DFT results

A neutral Al monovacancy (VAl) in Al5Sc4Y (space group P4/mmm, #123) (Wyckoff position 2h (0.5, 0.5, 0.11), in the Al-rich limit) was studied in r2SCAN meta-GGA, where its formation energy without structural relaxation equals 1.53 eV and its total magnetic moment change ΔM equals 0.0 μB.
A neutral Sc monovacancy (VSc) in Sc4GeTe4 (space group C2/m, #12) (4i, frac. coords. 0.41 0 0.09, μ_Sc at the Sc-rich limit) was studied in r2SCAN+rVV10, where its formation energy without structural relaxation equals 4.86 eV.
Within r2SCAN meta-GGA, a neutral Mn monovacancy (VMn) in rock-salt manganese mononitride (space group Fm-3m, #225) (Mn-rich) is found to have a formation energy without structural relaxation of 3.17 eV and a total magnetic moment change ΔM of 4.7 μB.
A neutral Cd monovacancy (VCd) in Cd2Cu2Sr3As4 (space group P-3m1, #164) (Cd-rich) was studied in r2SCAN meta-GGA, where its formation energy without structural relaxation equals 1.30 eV and its total magnetic moment change ΔM equals 0.0 μB.